First-principles data

Formula & Space group & Case & Method & Result \\
\hline
Bi$_6$Al$_2$Ca$_5$ & #55 & - & r2SCAN meta-GGA & net magnetization 0.00 μB/atom \\
NiBi$_2$O$_6$ & #162 & - & r2SCAN+U & formation energy -0.93 eV/atom \\
Al$_5$Ti$_2$Sc(114) slab & #139 & - & r2SCAN meta-GGA & workfunction 4.18 eV \\
Ni$_4$MgNdH$_7$ & #216 & - & r2SCAN meta-GGA & formation energy -0.26 eV/atom \\
Pb$_4$Ni$_3$Y$_4$ & #146 & double counting: fixed, kelvin: 600 & PBEsol+DMFT at 600 K with a fixed double counting, paramagnetic & paramagnetic DMFT band gap 0.0 eV; DFT+DMFT mass enhancement factor 1.12; DMFT-calculated electronic heat capacity coefficient per f.u. 19.4 mJ/(mol K²); largest screened local moment along one axis from paramagnetic DMFT 0.10 Bohr magnetons; largest DMFT instantaneous on-site magnetic moment (z component) 1.00 Bohr magnetons \\
NiYBC(001) slab & #129 & without spin polarization & DFT (PBEsol) & workfunction 3.18 eV \\
As2Te2S & R-3m & - & r2SCAN+rVV10 & theoretical bandgap 0.76 eV \\
Zr$_2$K$_2$O$_5$ & #52 & - & G₀W₀@r2SCAN, before the exciton & theoretical QP gap E$_g$ (G₀W₀, no e–h interaction) 6.34 eV \\
Mo$_4$N$_3$ & #194 & - & r2SCAN meta-GGA & theoretical bandgap 0.00 eV \\
BeTa$_3$B$_3$ & #63 & - & r2SCAN meta-GGA & ρ 12.80 g cm⁻³; E$_{compound}$ − E$_{competing}$ phases 66 meV per atom; cohesive energy per atom 7.36 eV/atom; N(E$_F$) 0.12 per eV per atom \\
RuNiNd & #74 & - & r2SCAN meta-GGA & rigidity modulus 41 GPa; modulus of elasticity 111 GPa \\
CaPb3Se4 & Cmmm & (201) surface & r2SCAN+rVV10 & surface formation energy 0.40 J/m2 \\
Gd$_2$Zr$_2$O$_7$ (gadolinium zirconate) & #227 & - & HSE06 hybrid DFT & theoretical bandgap 4.60 eV \\
Mn$_8$Ba$_8$O$_{21}$ & #6 & - & r2SCAN meta-GGA & rigidity modulus 66 GPa; modulus of elasticity 163 GPa \\
Li2SrSiTe4 & I-42m & - & AFQMC on cohesion (against r2SCAN) & AFQMC correction to the cohesive energy 0.07 eV/atom \\
AlFeHf(011) slab & #63 & - & r2SCAN meta-GGA & workfunction 3.82 eV \\